First-principles data

| Compound | Symmetry | Case | Functional | Remark | Result |
|---|---|---|---|---|---|
| cubic Sc2O3 | Ia-3, No. 206 | Ar in an interstitial position (Ar_i) | DD-RSH-CAM | - | d_min(Ar–O), q = 0 2.43 angstrom; d_min(Ar–O), q = -1 2.38 angstrom; d_min(Ar–O), q = -2 2.36 angstrom |
| PbZrO3 | Pbam | interstitial Ar | HSE06 | this charge state isn't settled | d_min(Ar–O), q = +2 2.52 angstrom; d_min(Ar–O), q = 0 2.55 angstrom; d_min(Ar–O), q = -2 2.50 angstrom |